According to r2SCAN+rVV10, the reaction Hf(NEtMe)4 → Hf(NEtMe)3* + NEtMe* (Hf(NEtMe)4 = tetrakis(ethylmethylamido)hafnium) on Ru(0001) with 1 ML of H in fcc hollow sites (1.01 nm² cell) (remark: crowded by its periodic images) has a d<sub>TS</sub>(Hf–N) of the bond cleaved in the reaction of 3.19 Å and a lower bound on the imaginary frequency of the transition state of 17 1/cm.

At the r2SCAN+rVV10 level, the reaction HfCp(NMe2)3 → Hf(C5H5)(NMe2)2* + NMe2* (HfCp(NMe2)3 = (cyclopentadienyl)tris(dimethylamido)hafnium) on bare Cu(100) slab (1.01 nm² cell) (remark: crowded by its periodic images) shows a d<sub>TS</sub>(Hf–N) of the bond cleaved in the reaction of 2.85 Å and a lower bound on the imaginary frequency of the transition state of 126 1/cm.

According to r2SCAN+rVV10, the reaction HfCp(NMe2)3 → Hf(C5H5)(NMe2)2* + NMe2* (HfCp(NMe2)3 = (cyclopentadienyl)tris(dimethylamido)hafnium) on bare Pt(111) slab (1.07 nm² cell) (remark: crowded by its periodic images; other bonds change too; the saddle covers only part of the step; the saddle may be that of another motion) has a d<sub>TS</sub>(Hf–N) of the bond cleaved in the reaction of 4.36 Å and a lower bound on the imaginary frequency of the transition state of 145 1/cm.

At the r2SCAN+rVV10 level, the reaction Hf(NMe2)4 → Hf(NMe2)3* + NMe2* (Hf(NMe2)4 = tetrakis(dimethylamido)hafnium) on bare W<sub>2</sub>N(001) (tetragonal, β-Mo<sub>2</sub>N-type) (1.46 nm² cell) (remark: the saddle may be that of another motion; the slab has a lower form) shows a d<sub>TS</sub>(Hf–N) of the bond cleaved in the reaction of 3.45 Å and a lower bound on the imaginary frequency of the transition state of 143 1/cm.